First-principles data

compound & method & volume [Å³/atom] \\
\hline
1T-VCl$_2$ & HSEsol & 23 \\